DFT results

* substitutional Zn on Ge or Si sites at the Si0.75Ge0.25/Si(110) interface, at a coverage of 1.19 × 10¹⁴ atoms cm⁻²: HSE06 hybrid DFT (remark: the alloy is an ordered stand-in) energy on the substitutional site in the interior of Si relative to the main interface site 0.27 eV, E(Si site, 2nd Si0.75Ge0.25 atomic layer) − E(main interface site) 0.00 eV, energy at the Si site in bulk Si0.75Ge0.25 relative to the main interface site -0.04 eV
* P63/mmc SrIn2P2(0001) on R-3m TlBiTe2(0001): r2SCAN+rVV10 separation work 0.59 J/m², smallest cross-interface atomic separation 2.86 Å, interface dipole 0.82 eV
* SiC2N4(111) (Pn-3m) on TeO3(0001) (R-3c): r2SCAN+rVV10 with HSE06 band edges valence band offset (SiC2N4 relative to TeO3) 2.56 eV, conduction band offset (SiC2N4 relative to TeO3) 4.98 eV
* Rh(100) (Fm-3m)/HfSe2(0001) (P-3m1) stack: r2SCAN+rVV10 smallest cross-interface atomic separation 2.42 Å, interface dipole 0.10 eV
* TiH2 on GaN(10-10): r2SCAN with HSE06 band edges (remark: this method failed its lab check) Φ_Bn 0.50 eV, Φ_Bp 2.66 eV
* CuS2(110) (Pa-3)/ScPdSb(110) (F-43m) stack: r2SCAN+rVV10 smallest cross-interface atomic separation 2.41 Å, interface dipole 1.24 eV
* substitutional Te on Ge or Si sites at the Si0.75Ge0.25/Si(110) interface, at a coverage of 1.19 × 10¹⁴ atoms cm⁻²: r2SCAN meta-GGA (remark: the alloy is an ordered stand-in) energy on the substitutional site in the interior of Si relative to the main interface site 0.05 eV, energy on the substitutional site in the fifth atomic layer of Si relative to the main interface site 0.06 eV, E_rel (substitutional, Si atomic layer 3, main interface site = 0) 0.06 eV, site energy when replacing a host atom in the second silicon atomic layer, with the main interface site taken as zero 0.06 eV, energy on the substitutional site in the first atomic layer of Si relative to the main interface site 0.04 eV, ΔE vs. main interface site (Ge site, Si0.75Ge0.25 atomic layer 1) 0.00 eV
* Al(100) (Fm-3m)/Ca2AsI(10-14) (R-3m) stack: r2SCAN+rVV10 (remark: this method failed a lab check: work of separation) separation work 0.71 J/m²
* ZrSiS(001) (P4/nmm) on In4Sn3O12(001) (P-1): r2SCAN+rVV10 with HSE06 band edges (remark: this method failed a lab check: a barrier's change between two metals on one substrate) Φ_Bn -0.37 eV, Φ_Bp 3.15 eV
* film of Co(0001) on YOF(0001): r2SCAN+rVV10 with HSE06 band edges Φ_Bn 3.08 eV
* B substituting for Si at the CoSi2(110)/Si(110) interface, at a coverage of 1.59 × 10¹⁴ atoms cm⁻²: r2SCAN meta-GGA (remark: another sort of site lies lower; the Fermi level reaches a band edge; an idealized interface; this method failed its lab check) barrier height for electrons (Φ_B,n) 0.75 eV, Φ_Bp 0.03 eV
* largely disordered Pb3Ca electrode on a-ZrO2: r2SCAN meta-GGA (remark: a learned potential made the glass) work function of the separated electrode 3.004 eV, ideal work of separation with unrelaxed surfaces 1.753 J/m²